1. molybdenite (MoS2) [#194], point defect As_Mo: DFT-HSE06 (remark: a charge may not be stable; this method missed its lab check) (-1/-2) CTL above the VBM 1.43 eV, (-1/-2) CTL below the CBM 0.02 eV